According to r2SCAN+rVV10 shifted to the HSE06 gap, BiUS4 (P2/m) has a calculated onset–gap separation (E_onset − E_gap) of 0.57 eV, a direct absorption edge (α = 10 μm⁻¹) of 3.25 eV, a direct contribution to the absorption coefficient at 589 nm of 0.00 per μm and a η_max of an ideal 0.5 μm thick solar cell (direct transitions only) of 8.0 %.
According to DFT (r2SCAN), Ba2AlSn2 (Ibam) has a ⟨ε2^inter⟩ (800–2500 nm) of 8.3.